Relaxed structures from a DFT study of an O vacancy near the interface of amorphous Al2O3 on ZnO(11-20)

They can include metastable forms and reference structures, such as a clean host or a free molecule. Learned potentials proposed many of the starting structures, and made any amorphous part.

A reaction's end (Al50H2O138Zn64, charge +2), relaxed in r2SCAN:
254
Lattice="11.2082 0 0 0 10.4233 0 0 0 24.4161" pbc="T T T"
Zn 7.521 2.708 0.25
O 3.921 7.172 0.517
O 9.683 1.754 0.582
Zn 3.813 5.174 0.619
O 7.564 10.072 0.596
Zn 9.556 10.22 0.589
O 7.551 4.622 0.672
Zn 1.864 2.627 0.797
O 1.862 4.617 0.751
Zn 1.973 7.92 0.764
Zn 7.645 7.952 0.829
O 1.984 9.824 0.786
Zn 3.727 0.084 0.943
O 3.778 2.09 0.856
O 9.471 7.283 0.853
Zn 9.304 5.257 0.951
O 6.722 2.102 2.176
Zn 6.635 5.22 2.224
Zn 4.819 7.82 2.24
Zn 6.725 0.148 2.298
Zn 10.345 2.536 2.25
O 4.729 4.665 2.28
O 6.672 7.213 2.343
O 4.876 9.81 2.333
O 10.38 9.786 2.341
Zn 1.028 10.412 2.338
O 1.034 1.974 2.388
Zn 4.882 2.701 2.394
O 10.41 4.53 2.373
O 1.121 7.191 2.428
Zn 10.483 7.832 2.43
Zn 1.036 5.241 2.458
Zn 7.618 2.644 3.829
Zn 3.902 0.001 3.944
Zn 9.479 0.007 3.948
O 3.904 1.983 3.944
O 9.473 1.981 3.928
O 7.587 4.613 3.894
Zn 3.87 5.247 3.94
O 3.904 7.222 3.893
Zn 7.625 7.826 3.927
O 7.614 9.809 3.891
Zn 2.026 2.588 3.969
O 2.025 4.566 3.999
Zn 9.46 5.186 3.985
O 9.483 7.166 3.995
Zn 2.045 7.856 4.006
O 2.029 9.824 3.974
Zn 6.707 0.012 5.511
O 6.713 1.987 5.494
Zn 4.844 2.612 5.544
Zn 10.434 2.59 5.525
Zn 6.686 5.206 5.508
O 6.687 7.182 5.545
Zn 4.833 7.822 5.514
O 1.093 1.972 5.6
O 4.817 4.59 5.552
O 10.434 4.567 5.585
Zn 1.09 5.197 5.604
O 1.101 7.176 5.611
Zn 10.443 7.805 5.57
O 4.846 9.795 5.555
O 10.428 9.782 5.568
Zn 1.084 10.421 5.574
Zn 7.666 2.595 7.088
O 7.643 4.571 7.125
Zn 7.643 7.806 7.095
O 7.645 9.776 7.138
Zn 3.901 10.419 7.144
O 3.921 1.971 7.171
O 9.524 1.954 7.179
Zn 2.049 2.587 7.193
O 2.045 4.562 7.218
Zn 3.899 5.206 7.166
Zn 9.515 5.181 7.201
O 3.929 7.182 7.162
O 9.5 7.166 7.204
Zn 2.067 7.808 7.188
O 2.039 9.782 7.19
Zn 9.514 10.402 7.189
Zn 6.703 0.004 8.724
O 6.743 1.97 8.742
Zn 4.879 2.615 8.743
Zn 6.706 5.179 8.713
Zn 10.544 7.787 8.726
Zn 10.486 2.56 8.766
O 10.455 4.534 8.822
O 4.838 4.592 8.814
Zn 1.118 5.141 8.836
O 1.156 7.125 8.82
O 6.712 7.163 8.788
Zn 4.844 7.82 8.762
O 4.85 9.787 8.772
O 10.459 9.755 8.817
Zn 1.112 10.416 8.792
O 1.153 1.967 8.859
Zn 7.951 7.893 10.013
Zn 3.874 0.041 10.324
Zn 7.747 2.501 10.309
O 7.677 4.522 10.297
O 7.708 9.758 10.31
O 9.607 1.895 10.429
O 3.978 2.009 10.383
Zn 3.89 5.168 10.417
O 9.631 7.098 10.368
O 3.907 7.153 10.385
Zn 1.993 7.773 10.428
O 2.043 9.738 10.388
Zn 2.095 2.584 10.473
O 2.024 4.575 10.501
Zn 9.561 5.102 10.471
Zn 9.611 10.34 10.498
O 4.885 9.839 11.934
O 6.783 1.816 11.979
Zn 10.662 2.41 11.999
Zn 6.799 4.797 11.961
Zn 4.384 7.999 12.017
Zn 6.795 10.178 12.018
O 1.326 1.815 12.15
Zn 4.877 2.48 12.052
O 10.488 4.378 12.09
O 4.903 4.591 12.103
Zn 10.38 7.642 12.101
O 10.501 9.654 12.142
Zn 1.188 10.27 12.112
Zn 1.122 5.125 12.205
O 1.139 7.187 12.22
O 8.902 6.414 13.029
O 7.973 4.028 13.178
O 8.025 9.25 13.185
O 2.668 9.373 13.169
H 6.197 7.271 13.253
O 9.309 1.507 13.405
O 3.743 1.659 13.398
Al 7.731 2.342 13.403
O 2.438 4.229 13.409
O 3.65 6.808 13.387
Al 9.584 4.819 13.643
Al 3.984 5.071 13.624
Al 2.168 7.758 13.606
Al 4.092 10.37 13.609
H 5.991 7.851 13.706
Al 2.179 2.433 13.782
Al 9.613 10.01 13.825
Al 8.293 7.717 14.015
O 0.546 2.913 14.34
O 0.123 5.622 14.358
O 9.938 8.257 14.497
O 5.503 9.913 14.479
O 11.122 0.269 14.586
O 6.738 1.927 14.782
Al 10.392 1.956 14.838
O 4.943 4.28 14.876
O 9.514 3.718 15.102
O 1.317 8.15 15.132
Al 11.074 7.133 15.216
Al 1.273 4.401 15.254
Al 6.802 0.194 15.374
O 7.602 7.225 15.539
O 8.58 10.359 15.493
O 2.5 0.382 15.606
O 2.512 3.005 15.729
O 2.756 5.575 15.711
Al 1.022 9.903 15.709
Al 6.127 3.17 15.908
Al 3.767 4.164 16.277
O 4.975 7.689 16.331
O 6.889 4.774 16.411
O 10.171 1.81 16.602
Al 6.221 6.421 16.584
O 10.295 6.65 16.703
Al 3.171 1.506 16.829
Al 10.06 3.568 16.779
O 4.639 2.686 16.901
O 0.408 4.409 16.864
Al 8.717 7.354 16.92
Al 3.445 6.772 16.992
Al 9.474 0.154 17.073
O 6.356 10.365 17.055
O 11.14 9.74 17.177
O 7.224 2.521 17.294
O 4.619 5.418 17.473
Al 5.027 9.123 17.624
O 1.759 6.844 17.746
O 3.92 0.064 17.824
O 8.858 8.833 17.847
Al 7.473 4.142 17.935
Al 0.258 5.907 18.031
O 7.324 6.833 18.003
O 9.205 4.352 18.136
Al 6.992 1.102 18.282
O 2.136 1.607 18.377
O 3.91 7.901 18.44
O 8.683 0.727 18.624
O 2.814 4.16 18.811
Al 11.064 9.021 18.841
Al 4.532 4.495 19.042
Al 7.603 8.302 19.03
Al 1.349 3.046 19.107
O 10.691 7.275 19.145
Al 2.812 0.156 19.182
O 6.281 4.101 19.231
Al 2.381 7.69 19.181
O 6.121 9.218 19.202
O 1.614 9.261 19.287
O 10.887 2.381 19.395
O 0.413 4.733 19.412
Al 9.985 3.939 19.774
O 6.274 1.471 19.96
Al 9.69 1.252 20.096
O 10.384 9.937 20.198
O 8.631 2.778 20.278
O 2.18 6.648 20.495
Al 5.666 10.302 20.543
Al 6.967 3.106 20.593
O 8.168 7.783 20.58
Al 2.343 4.82 20.682
Al 9.799 6.959 20.68
O 3.869 10.331 20.666
O 4.206 4.756 20.769
O 1.831 3.04 20.854
O 9.469 5.228 20.914
O 6.862 4.398 21.814
O 11.034 7.631 21.784
O 6.628 9.664 21.874
O 1.36 0.185 22.04
O 10.119 1.173 21.968
Al 10.869 9.927 21.968
Al 5.275 5.1 22.122
Al 1.648 1.989 22.206
O 5.448 6.859 22.157
Al 1.595 7.088 22.165
Al 7.096 7.792 22.178
O 1.827 5.264 22.364
Al 3.102 10.122 22.368
Al 8.642 4.942 22.538
O 2.914 8.28 22.54
O 3.287 1.585 22.742
O 8.471 6.782 22.815
O 8.752 3.276 23.075
Al 10.105 2.274 23.363
Al 4.56 7.935 23.42
O 0.659 2.814 23.473
O 4.605 4.181 23.501
O 10.161 9.219 23.451
O 6.114 1.585 23.621
O 10.286 5.298 23.599
Al 10.227 7.358 23.574
O 4.5 9.818 23.579
Al 6.348 10.175 23.634
Al 4.544 2.406 23.683
Al 0.829 5.036 23.764
O 6.372 8.256 23.843
O 0.865 6.963 23.924

A reaction's end (Al50H2O138Zn64, charge +2), relaxed in HSE06:
254
Lattice="11.2082 0 0 0 10.4233 0 0 0 24.4161" pbc="T T T"
Zn 7.528 2.7 0.24
O 3.923 7.166 0.501
O 9.667 1.757 0.558
Zn 3.819 5.164 0.602
O 7.553 10.055 0.584
Zn 9.546 10.22 0.573
O 1.855 4.622 0.732
O 7.561 4.607 0.677
O 3.772 2.086 0.833
Zn 1.855 2.626 0.774
O 9.469 7.287 0.825
Zn 1.976 7.914 0.761
Zn 7.632 7.938 0.815
O 1.988 9.816 0.79
Zn 3.729 0.078 0.925
Zn 9.312 5.258 0.921
O 6.712 2.088 2.186
Zn 10.342 2.529 2.24
Zn 6.637 5.2 2.227
Zn 4.821 7.809 2.24
Zn 6.715 0.135 2.292
O 4.726 4.653 2.269
O 6.674 7.2 2.336
O 4.865 9.801 2.325
O 10.375 9.782 2.325
Zn 1.027 10.405 2.335
O 1.032 1.972 2.371
Zn 4.87 2.686 2.381
O 10.403 4.528 2.355
Zn 1.031 5.232 2.447
O 1.112 7.185 2.422
Zn 10.472 7.827 2.418
Zn 7.612 2.628 3.837
O 3.898 1.971 3.939
O 9.472 1.969 3.918
O 7.585 4.6 3.903
Zn 3.869 5.23 3.934
O 3.901 7.209 3.894
Zn 7.617 7.81 3.933
O 7.608 9.797 3.888
Zn 3.896 10.408 3.944
Zn 9.474 10.414 3.942
Zn 2.019 2.575 3.963
O 2.018 4.557 3.99
Zn 9.457 5.175 3.973
O 9.484 7.159 3.994
Zn 2.038 7.839 4.008
O 2.021 9.81 3.974
O 6.709 1.97 5.505
Zn 4.838 2.59 5.546
Zn 10.429 2.571 5.521
O 4.813 4.572 5.55
Zn 6.683 5.19 5.521
Zn 4.826 7.8 5.526
Zn 6.701 10.414 5.515
O 1.091 1.957 5.598
O 10.429 4.552 5.577
Zn 1.089 5.179 5.603
O 1.098 7.161 5.622
O 6.689 7.17 5.557
Zn 10.438 7.787 5.583
O 4.837 9.776 5.555
O 10.423 9.767 5.567
Zn 1.082 10.402 5.58
Zn 7.659 2.57 7.106
O 7.638 4.55 7.142
Zn 7.646 7.791 7.12
O 7.643 9.764 7.143
O 3.914 1.947 7.173
O 9.524 1.934 7.178
Zn 2.044 2.566 7.198
O 2.036 4.546 7.224
Zn 3.899 5.177 7.172
Zn 9.505 5.166 7.186
O 3.909 7.156 7.171
O 9.509 7.151 7.233
Zn 2.042 7.78 7.22
O 2.027 9.758 7.202
Zn 3.894 10.39 7.152
Zn 9.513 10.377 7.192
Zn 6.703 5.156 8.736
Zn 6.706 10.403 8.738
O 6.747 1.951 8.767
Zn 10.485 2.541 8.761
Zn 4.872 2.567 8.759
O 4.836 4.549 8.818
O 10.459 4.525 8.811
Zn 1.126 5.141 8.845
O 6.727 7.141 8.788
Zn 4.851 7.778 8.765
Zn 10.496 7.754 8.797
O 4.855 9.749 8.764
O 10.444 9.728 8.839
Zn 1.105 10.383 8.81
O 1.145 1.941 8.865
O 1.133 7.128 8.887
Zn 7.811 7.85 10.174
O 7.687 9.749 10.342
O 3.984 1.929 10.394
O 9.586 1.923 10.432
Zn 7.706 2.531 10.353
O 7.646 4.535 10.354
Zn 9.553 5.032 10.435
Zn 3.89 5.137 10.42
O 3.956 7.114 10.409
Zn 2.111 7.771 10.448
O 2.042 9.729 10.406
Zn 3.907 10.367 10.355
Zn 2.117 2.542 10.471
O 2.022 4.539 10.502
O 9.557 7.074 10.502
Zn 9.564 10.37 10.475
O 4.909 9.68 11.928
O 6.782 1.839 12.026
Zn 10.651 2.402 12.003
Zn 6.69 5.022 11.989
H 6.498 6.869 11.983
Zn 4.897 7.691 12.028
Zn 10.58 7.792 12.009
Zn 4.859 2.473 12.064
O 10.488 4.393 12.102
O 4.825 4.498 12.128
O 10.519 9.734 12.131
Zn 6.777 10.218 12.057
Zn 1.243 10.311 12.134
O 1.317 1.849 12.169
Zn 1.145 5.105 12.195
H 8.554 6.304 12.276
O 1.22 7.172 12.255
O 7.978 4.138 13.142
O 8.986 6.463 13.119
O 8.054 9.244 13.15
O 2.647 9.434 13.232
O 9.295 1.547 13.413
O 3.724 1.615 13.391
Al 7.732 2.444 13.417
O 3.756 6.811 13.406
O 2.401 4.24 13.473
Al 4.15 10.324 13.515
Al 3.971 5.057 13.648
Al 2.285 7.784 13.601
Al 9.664 4.744 13.701
Al 2.177 2.411 13.823
Al 9.617 10.042 13.801
Al 8.294 7.823 14.097
O 0.53 2.906 14.369
O 0.066 5.6 14.38
O 5.556 9.996 14.435
O 9.964 8.265 14.491
O 11.105 0.268 14.588
O 6.759 2.003 14.803
Al 10.382 1.937 14.86
O 4.927 4.287 14.91
O 9.481 3.672 15.128
O 1.347 8.137 15.117
Al 11.101 7.139 15.216
Al 1.275 4.395 15.255
Al 6.801 0.269 15.379
O 7.598 7.205 15.54
O 8.568 10.357 15.471
O 2.426 0.427 15.682
O 2.512 3.016 15.744
O 2.742 5.591 15.727
Al 1.006 9.892 15.707
Al 6.102 3.195 15.944
Al 3.749 4.185 16.301
O 4.976 7.708 16.345
O 6.876 4.786 16.432
O 10.159 1.785 16.618
Al 6.197 6.425 16.603
O 10.299 6.658 16.695
Al 10.065 3.539 16.802
Al 3.149 1.527 16.863
O 0.397 4.406 16.86
Al 8.713 7.324 16.936
O 4.618 2.724 16.952
Al 3.436 6.793 16.997
O 6.348 10.394 17.048
Al 9.455 0.126 17.068
O 11.115 9.711 17.169
O 7.21 2.531 17.314
O 4.608 5.443 17.486
Al 5.02 9.145 17.618
O 1.748 6.853 17.748
O 3.926 0.09 17.834
O 8.821 8.829 17.817
Al 7.469 4.149 17.947
Al 0.252 5.908 18.026
O 7.318 6.825 18.009
O 9.2 4.358 18.127
Al 6.988 1.106 18.291
O 2.141 1.618 18.419
O 3.889 7.93 18.429
O 8.675 0.712 18.621
O 2.803 4.174 18.816
Al 11.07 9.02 18.839
Al 4.525 4.484 19.035
Al 7.591 8.308 19.018
Al 1.343 3.06 19.122
O 10.671 7.282 19.135
Al 2.813 0.155 19.185
O 6.274 4.104 19.236
Al 2.372 7.695 19.178
O 6.116 9.231 19.186
O 1.611 9.265 19.283
O 10.879 2.394 19.38
O 0.4 4.739 19.404
Al 9.978 3.946 19.763
O 6.276 1.471 19.967
Al 9.691 1.257 20.08
O 10.385 9.944 20.185
O 8.627 2.781 20.255
O 2.177 6.652 20.488
Al 5.662 10.302 20.537
Al 6.968 3.106 20.586
O 8.155 7.789 20.565
Al 2.352 4.828 20.683
Al 9.784 6.965 20.675
O 3.87 10.326 20.661
O 4.206 4.753 20.76
O 1.819 3.059 20.863
O 9.457 5.234 20.893
O 6.863 4.391 21.808
O 11.03 7.629 21.767
O 10.121 1.18 21.946
O 6.619 9.656 21.86
O 1.362 0.184 22.024
Al 10.867 9.939 21.952
Al 5.277 5.09 22.111
O 5.446 6.848 22.148
Al 1.649 1.983 22.196
Al 1.591 7.097 22.152
Al 7.087 7.787 22.162
O 1.833 5.28 22.359
Al 3.102 10.118 22.356
Al 8.648 4.944 22.515
O 2.915 8.281 22.525
O 3.288 1.576 22.723
O 8.473 6.782 22.786
O 8.765 3.284 23.052
Al 10.109 2.276 23.345
Al 4.558 7.929 23.405
O 10.159 9.226 23.427
O 0.661 2.785 23.466
O 4.609 4.166 23.483
O 6.112 1.573 23.614
O 10.293 5.306 23.574
Al 10.225 7.368 23.551
O 4.5 9.811 23.564
Al 6.344 10.164 23.621
Al 4.545 2.393 23.667
Al 0.834 5.073 23.756
O 6.368 8.248 23.82
O 0.861 6.979 23.906

A reaction's end (Al50H2O138Zn64, charge +2), relaxed in HSE06:
254
Lattice="11.2082 0 0 0 10.4233 0 0 0 24.4161" pbc="T T T"
Zn 7.522 2.698 0.238
O 3.922 7.161 0.5
O 9.673 1.752 0.563
Zn 3.817 5.159 0.601
O 7.553 10.05 0.582
Zn 9.546 10.217 0.573
O 1.855 4.614 0.732
O 7.559 4.604 0.676
O 3.772 2.08 0.834
Zn 1.856 2.62 0.774
O 9.47 7.278 0.826
Zn 1.975 7.91 0.752
Zn 7.635 7.93 0.806
O 1.988 9.811 0.791
Zn 3.729 0.072 0.92
Zn 9.311 5.25 0.922
O 6.711 2.086 2.184
Zn 10.344 2.529 2.243
Zn 6.635 5.201 2.223
Zn 4.82 7.81 2.233
Zn 6.715 0.134 2.287
O 4.725 4.653 2.27
O 6.672 7.2 2.328
O 4.864 9.801 2.326
O 10.375 9.781 2.328
Zn 1.027 10.405 2.333
O 1.033 1.971 2.373
Zn 4.87 2.686 2.379
O 10.403 4.526 2.359
Zn 1.031 5.232 2.443
O 1.114 7.184 2.417
Zn 10.475 7.827 2.41
Zn 7.613 2.631 3.831
O 3.898 1.976 3.941
O 9.473 1.973 3.922
O 7.585 4.602 3.898
Zn 3.867 5.235 3.933
O 3.901 7.213 3.891
Zn 7.62 7.816 3.916
O 7.608 9.802 3.889
Zn 3.897 10.414 3.942
Zn 9.475 10.419 3.941
Zn 2.018 2.58 3.963
O 2.017 4.561 3.99
Zn 9.458 5.178 3.976
O 9.483 7.161 3.984
Zn 2.039 7.845 3.995
O 2.021 9.815 3.975
Zn 6.702 0.001 5.513
O 6.708 1.978 5.502
Zn 4.837 2.601 5.544
Zn 10.428 2.58 5.527
Zn 6.681 5.195 5.51
O 6.684 7.174 5.536
Zn 4.827 7.812 5.517
O 1.09 1.966 5.599
O 4.809 4.583 5.554
O 10.429 4.561 5.584
Zn 1.088 5.187 5.602
O 1.1 7.171 5.611
Zn 10.44 7.796 5.565
O 4.838 9.788 5.56
O 10.421 9.777 5.57
Zn 1.08 10.412 5.578
Zn 7.659 2.586 7.098
O 7.636 4.565 7.133
Zn 7.639 7.795 7.087
O 7.638 9.768 7.149
O 9.521 1.947 7.186
O 3.917 1.966 7.179
Zn 2.044 2.578 7.197
O 2.038 4.556 7.222
Zn 3.896 5.197 7.173
Zn 9.51 5.172 7.201
O 3.927 7.176 7.173
O 9.501 7.161 7.206
Zn 2.064 7.799 7.191
O 2.032 9.776 7.201
Zn 3.897 10.411 7.154
Zn 9.51 10.392 7.195
Zn 6.706 5.171 8.725
Zn 10.544 7.773 8.735
Zn 6.695 10.42 8.736
O 6.734 1.962 8.755
Zn 4.87 2.61 8.758
Zn 10.48 2.554 8.776
O 10.447 4.532 8.832
O 4.832 4.592 8.832
Zn 1.113 5.134 8.843
O 1.159 7.121 8.834
O 6.718 7.161 8.783
Zn 4.841 7.81 8.777
O 10.45 9.745 8.833
O 4.841 9.779 8.788
Zn 1.107 10.405 8.807
O 1.147 1.96 8.867
Zn 7.96 7.919 9.995
Zn 3.872 0.028 10.347
Zn 7.741 2.479 10.325
O 7.664 4.498 10.311
O 7.696 9.771 10.34
O 9.607 1.89 10.443
O 3.969 1.997 10.395
Zn 3.883 5.168 10.439
O 9.622 7.096 10.381
O 3.919 7.161 10.426
Zn 2.001 7.769 10.442
O 2.032 9.734 10.414
Zn 2.088 2.572 10.486
O 2.019 4.567 10.51
Zn 9.542 5.096 10.48
Zn 9.607 10.338 10.517
H 6.303 6.954 11.46
O 6.783 1.831 12.018
Zn 10.643 2.415 12.023
Zn 6.766 4.736 11.973
H 6.823 7.084 11.997
O 4.877 9.853 11.971
Zn 4.856 2.456 12.073
O 10.484 4.386 12.106
O 4.871 4.557 12.129
Zn 10.384 7.634 12.113
Zn 4.362 8.026 12.076
Zn 6.786 10.186 12.062
Zn 1.182 10.264 12.142
O 1.307 1.814 12.167
Zn 1.121 5.117 12.215
O 1.154 7.177 12.248
O 10.483 9.641 12.174
O 8.949 6.436 13.084
O 7.98 4.047 13.194
O 8.002 9.208 13.212
O 2.669 9.352 13.192
O 9.298 1.507 13.422
O 3.71 1.656 13.413
Al 7.734 2.364 13.439
O 2.421 4.236 13.442
O 3.685 6.809 13.427
Al 2.177 7.737 13.64
Al 9.597 4.825 13.664
Al 3.977 5.061 13.652
Al 4.068 10.378 13.652
Al 2.16 2.435 13.801
Al 9.596 10.009 13.851
Al 8.327 7.72 14.076
O 0.534 2.914 14.358
O 0.124 5.626 14.385
O 5.476 9.97 14.521
O 11.11 0.273 14.598
O 9.936 8.281 14.582
O 6.737 1.951 14.808
Al 10.382 1.954 14.852
O 4.932 4.275 14.903
O 9.509 3.712 15.111
Al 11.075 7.131 15.249
O 1.315 8.148 15.151
Al 1.27 4.401 15.265
Al 6.786 0.218 15.4
O 7.579 7.201 15.547
O 8.562 10.374 15.498
O 2.482 0.386 15.61
O 2.503 3.004 15.742
O 2.753 5.575 15.724
Al 1.007 9.902 15.717
Al 6.108 3.174 15.938
Al 3.752 4.164 16.297
O 6.874 4.768 16.434
O 4.97 7.684 16.356
O 10.159 1.808 16.61
Al 6.207 6.414 16.601
O 10.28 6.631 16.72
Al 3.158 1.505 16.836
Al 10.059 3.565 16.784
O 4.62 2.692 16.928
O 0.405 4.403 16.873
Al 8.706 7.34 16.926
Al 3.441 6.77 17.008
Al 9.465 0.15 17.074
O 6.356 10.364 17.078
O 11.127 9.74 17.182
O 7.209 2.516 17.312
O 4.608 5.417 17.488
Al 5.018 9.12 17.628
O 1.747 6.837 17.745
O 3.911 0.061 17.814
O 8.847 8.825 17.841
Al 7.467 4.133 17.949
Al 0.251 5.898 18.039
O 7.319 6.828 18.009
O 9.198 4.344 18.135
Al 6.994 1.096 18.296
O 2.133 1.598 18.385
O 3.885 7.909 18.442
O 8.682 0.715 18.627
O 2.805 4.152 18.811
Al 11.052 9.017 18.841
Al 4.524 4.475 19.041
Al 7.595 8.3 19.025
Al 1.345 3.04 19.11
O 10.686 7.273 19.147
Al 2.807 0.142 19.173
O 6.271 4.087 19.238
Al 2.359 7.686 19.178
O 6.109 9.204 19.202
O 1.601 9.257 19.281
O 10.883 2.38 19.392
O 0.407 4.725 19.415
Al 9.98 3.932 19.767
O 6.277 1.457 19.969
Al 9.692 1.249 20.091
O 10.379 9.935 20.197
O 8.628 2.77 20.266
O 2.17 6.64 20.486
Al 5.658 10.289 20.538
Al 6.967 3.094 20.59
O 8.16 7.779 20.572
Al 2.338 4.813 20.675
Al 9.786 6.953 20.677
O 3.863 10.322 20.653
O 4.198 4.747 20.762
O 1.826 3.036 20.853
O 9.458 5.223 20.896
O 6.858 4.381 21.809
O 11.028 7.617 21.774
O 6.619 9.649 21.862
O 1.359 0.175 22.029
O 10.122 1.172 21.956
Al 10.866 9.93 21.96
Al 5.272 5.083 22.109
O 5.446 6.84 22.148
Al 1.647 1.974 22.195
Al 1.589 7.083 22.151
Al 7.086 7.778 22.162
O 1.826 5.264 22.353
Al 3.1 10.109 22.351
Al 8.644 4.936 22.517
O 2.912 8.271 22.523
O 3.285 1.568 22.725
O 8.468 6.771 22.793
O 8.76 3.276 23.058
Al 10.109 2.273 23.35
Al 4.557 7.922 23.402
O 10.161 9.216 23.433
O 0.662 2.786 23.463
O 4.606 4.16 23.484
O 6.109 1.567 23.614
O 10.291 5.295 23.577
Al 10.226 7.356 23.552
O 4.497 9.804 23.56
Al 6.343 10.157 23.619
Al 4.542 2.387 23.666
Al 0.832 5.054 23.753
O 6.365 8.242 23.82
O 0.863 6.964 23.906
